the Nb_3 cluster on a 1T-SnS₂ monolayer (putative global minimum, including any reaction with the surface) was studied in r2SCAN+rVV10 (remark: it reacts with the surface, and a lower structure may well be missing), where its minimum intra-cluster Nb-Nb bond length equals 3.13 Å, its d_min to surface S equals 2.28 Å, its net Bader charge of the cluster equals 5.21 e, its net Hirshfeld spin moment of the cluster equals 0.7 μB and its cluster–support adhesion energy, E_adh (gas-phase cluster fixed in the adsorbed geometry as reference, positive for binding) equals 17.36 eV.